Computed values

Q: What does HSE06 give for Fe3PtNi2 (space group P4/mmm)?
A: The net magnetic moment is 1.92 μB/atom.

Q: What does PBEsol give for a neutral O interstitial in Ni2CuAl3 (space group P21/m) (24-atom cell, from the pure elements)?
A: The formation energy is -0.92 eV.

Q: What does HSE06 give for the (1 1 0) surface of Cd2OSe (space group Cmc2_1) (3.6 Å thick)?
A: The calculated band gap is 2.93 eV.

Task: estimate the PET-OMat-S (machine-learned potential) result for an I_Te center in 2H-tungsten(IV) telluride (space group P6_3/mmc) (1/16 substitution) (remark: doubtful: it includes the strain energy of another functional's geometry).
Answer: substitution energy 0.87 eV

Q: What does r2SCAN give for the (10-10) surface of intermetallic CaMgSc2Zn4 (space group R-3m) (4.1 Å thick)?
A: The density of states within about 0.2 eV of the Fermi level is 0.929 states/eV per atom.

Task: estimate the HSE06 result for the (11-20) surface of magnesium zinc nitride MgZn2N2 (space group P-3m1) (8.3 Å thick).
Answer: calculated band gap 1.09 eV

Q: What does mBEEF give for the (1 1 0) surface of intermetallic Rh2Cu5 (space group C2/c) (8.3 Å thick) (remark: doubtful: it includes the strain energy of another functional's geometry)?
A: The surface energy is 1.73 J/m2.

Task: estimate the r2SCAN result for a Cd_Al center (next to 1 Al, 10 Fe and 3 Ga) in intermetallic Fe7GaAl4 (space group P-3m1) (1/12 substitution).
Answer: density of states within about 0.4 eV of the Fermi level 0.516 states/eV per atom, spin polarisation near the Fermi level -39.36 %, net spin moment of the cell 51.27 μB and largest spin moment on one atom 2.723 μB